Calculated properties

compound	space group	theory	remark	result
TaNbAu3	Cmcm	DFT-r2SCAN	-	cell parameter a 4.112 Å; unit-cell edge length b 20.61 Å; cell length c 4.109 Å; D_calc 16.50 g/cm^3; mean NN distance 2.874 Å
BeAuVO4	I-4	r2SCAN+D3(BJ)	doubtful	orientationally averaged electronic relative permittivity ε_r,∞ 5.333; n_avg (long-wavelength limit, mean over directions) 2.309
AgScZr2	P4mm	DFT-PBEsol	-	Θ_D (elastic) 283.7 K
Mo7Ge	Pm-3	DFT (LDA)	doubtful: it includes the strain energy of another functional's geometry	formation energy from the elements 0.02 eV atom⁻¹